compound & symmetry & system & method & average volume per atom [Å³ per atom] \\
\hline
Fe3PtNi4 & R-3m & +0.75% biaxial strain in the (0001) plane & DFT (PBEsol) & 11.5 \\